Calculated properties

Task: estimate the transition-state theory on HSE06-D3(BJ)//r2SCAN+rVV10 result for the reaction O-Ta(NMe2)2(OH)2* + H2O → O-Ta(NMe2)(OH)3* + HNMe2 (co-reactant's ligand exchange; following O-H* + Ta(NMe2)5 → O-Ta(NMe2)4* + HNMe2 and then O-Ta(NMe2)4* + H2O → O-Ta(NMe2)3(OH)* + HNMe2 and then O-Ta(NMe2)3(OH)* + H2O → O-Ta(NMe2)2(OH)2* + HNMe2; the grafted Ta is bonded to one O and one OH of the surface) on low-cristobalite SiO<sub>2</sub>(101) carrying 4.9 single (Q³) SiOH groups per 100 Å² (1.63 nm² supercell) (remark: r2SCAN+rVV10 missed its lab check on barriers; the products lie above the transition state).
Answer: common logarithm of the rate coefficient in s⁻¹ for reaction from the adsorbed state at T = 400 °C 9.7

Q: What does transition-state theory on RPBE//r2SCAN+rVV10 give for the etch step (*Si)2SiBr2 → the surface without it + SiBr2(g) (SiBr2 leaving; once the site has reacted with 1 Br2) on Si(100)-(2×1), with one Br on each dimer atom (1.18 nm² cell) (remark: r2SCAN+rVV10 missed its lab check on barriers; includes the strain of a crowded layer; one ligand starts as a bridge to another atom; other bonds change too)?
A: The log10[k(25 °C)/s⁻¹] for crossing the barrier is -0.2, the log10[k(250 °C)/s⁻¹] for crossing the barrier is 5.5 and the log10[k(600 °C)/s⁻¹] for crossing the barrier is 8.5.